First-principles data

YZn3AlTi3O12 [R-3] by r2SCAN meta-GGA -> crystallographic density Dx 5.35 g/cm^3, decomposition energy ΔEd (compound minus competing phases) 76 meV per atom, E_coh 5.85 eV atom⁻¹